First-principles data

* Si(001)-(2×1) slab with the remaining surface sites passivated by hydrogen, band of the Ge-O stretch of OH bonded to Ge (one mode per cell) at the reacting site after the step H2O(g) → OH* + H* (at the two atoms of one dimer (bare Ge and bare Ge)), supercell cross-section 2.4 nm²: rev-vdW-DF2 (remark: the product may have lower forms) mean bond distance of the stretching bonds 1.823 Å
* (0001)-oriented SiC (4H polytype) with one hydrogen atom bonded to each uppermost silicon atom, band of the antisymmetric C-H stretch of CH3 bonded to Si (6 modes per cell) at the reacting site after the step Si-H* + SiMe3(NMe2) → Si-SiMe3* + HNMe2, supercell cross-section 1.0 nm²: DFT (PBEsol) (remark: the product may have lower forms) mean bond distance of the stretching bonds 1.102 Å
* a-Al2O3 terminated by OH at an areal density of 7.2 nm⁻², band of the Si-O stretch of O bonded to Al and Si (mixed with the Al-O stretch of O bonded to Al and Si; one mode per cell) at the reacting site after the step O-H* + SiMe3(NMe2) → O-SiMe3* + HNMe2, supercell cross-section 1.1 nm²: r2SCAN+rVV10 (remark: one small patch, and a learned potential made the glass; the product may have lower forms) mean bond distance of the stretching bonds 1.620 Å, interatomic force constant along the bond axis, from the Cartesian Hessian 27.9 eV/Å², proportion of the band due to the named motion 53 %
* amorphous SiO2 with 4.1 OH per nm², band of the O-H stretch of OH bonded to Si (2 modes per cell) at the reacting site before the step O-H* + Hf(NEtMe)4 → O-Hf(NEtMe)3* + HNEtMe, 1.5 nm² cell: DFT (PBEsol) (remark: one small patch, and a learned potential made the glass) mean bond distance of the stretching bonds 0.970 Å
* β-Si3N4(0001) surface terminated with 6.0 NH2 and 6.0 NH per nm², band of the symmetric N-H stretch of hydrogen-bonded NH2 bonded to Si (one mode per cell) at the reacting site after the step Mo(CO)6 → Mo(CO)5* + CO, supercell cross-section 1.5 nm²: r2SCAN+rVV10 (remark: the product may have lower forms) mean bond distance of the stretching bonds 1.011 Å, interatomic force constant along the bond axis, from the Cartesian Hessian 41.7 eV/Å², hydrogen-bond length from H to N or O 2.19 Å
* clean, 2×1-reconstructed (001) face of germanium, band of the Ge-H stretch of GeH bonded to three Ge (one mode per cell) at the reacting site after the step Si2H6(g) → Si2H5* + H* (at neighbouring atoms of two dimers in one row (bare Ge and bare Ge)), supercell cross-section 2.6 nm²: r2SCAN+rVV10 (remark: the product may have lower forms) mean bond distance of the stretching bonds 1.548 Å, interatomic force constant along the bond axis, from the Cartesian Hessian 14.5 eV/Å²
* (010) facet of beta-phase Ga2O3 hydroxylated to 5.8 terminal and 5.8 bridging OH sites per nm², band of the O-H stretch of hydrogen-bonded OH bonded to two Ga (the highest in wavenumber of 4 such; 2 modes per cell), supercell cross-section 1.4 nm²: r2SCAN+rVV10 mean bond distance of the stretching bonds 0.976 Å, H···O hydrogen bond distance 1.89 Å
* AlN(10-10), with one NH2 on each top Al and one H on each top N, band of the symmetric N-H stretch of weakly hydrogen-bonded NH2 bonded to Al (one mode per cell) at the reacting site after the step N-H* + Hf(NMe2)4 → N-Hf(NMe2)3* + HNMe2, 0.9 nm² cell: r2SCAN+rVV10 (remark: the product may have lower forms) mean bond distance of the stretching bonds 1.013 Å, H···N hydrogen bond distance 2.47 Å
* hydroxyl-terminated monoclinic HfO2(-111) with 2.3 terminal and 2.3 bridged OH per nm², band of the O-H stretch of hydrogen-bonded OH bonded to two Hf (the lower in wavenumber of 2 such; one mode per cell) at the reacting site after the step O-H* + MoO2Cl2 → O-MoO2Cl* + HCl, supercell cross-section 1.3 nm²: r2SCAN+rVV10 (remark: the product may have lower forms) mean bond distance of the stretching bonds 0.990 Å, interatomic force constant along the bond axis, from the Cartesian Hessian 36.6 eV/Å², H···O hydrogen bond distance 1.78 Å
* diamond(111), with one H on each top C atom, band of the C-H stretch of CH bonded to three C (4 modes per cell) at the reacting site before the step C-H* + SiMe3(NMe2) → C-SiMe3* + HNMe2, 0.9 nm² cell: DFT (PBEsol) mean bond distance of the stretching bonds 1.116 Å